Computed values

DFT-r2SCAN gives a cadmium atom occupying a silicon lattice site in tribarium silicate (I4/mcm, #140) (1 of 4 replaced) a substitution energy of 10.7 eV.
DFT-PBEsol predicts that Cd substituting for Ga in Ca3Mg2Ga (C2/m) (1 in 6) has a substitution energy of 0.2 eV.
DFT-r2SCAN predicts that a niobium atom occupying a tungsten lattice site in calcium wolframate (C2/c, #15) (1 of 4 replaced) (remark: doubtful) has a substitution energy of 0.8 eV.
DFT-r2SCAN predicts that a tellurium atom occupying an iodine lattice site (site 2 of 4) in RaI₄ (P-1, #2) (1 of 24 replaced) (remark: doubtful: the cells may differ in a second way, such as a distortion that only some of them made, so their differences needn't come from the stated change) has a substitution energy of 1.5 eV.
DFT (LDA) gives a boron atom occupying a carbon lattice site (next to 3 Ni and 6 Ti) in TiNiC (P-62m, #189) (1 of 9 replaced) (remark: doubtful: it includes the strain energy of another functional's geometry) a substitution energy of -0.3 eV.
DFT-PBEsol predicts that a boron atom occupying a cobalt lattice site in delafossite PdCoO₂ (1 of 7 replaced) has a substitution energy of -0.9 eV.
DFT-r2SCAN gives an iridium atom occupying a scandium lattice site (site 1 of 2) in Y₃ScO₆ (R-3, #148) (1 of 4 replaced) a substitution energy of 8.0 eV.
SCAN predicts that a gold atom occupying a platinum lattice site in BaPtN (P4₂/mmc, #131) (1 of 8 replaced) (remark: doubtful: it includes the strain energy of another functional's geometry) has a substitution energy of 1.2 eV.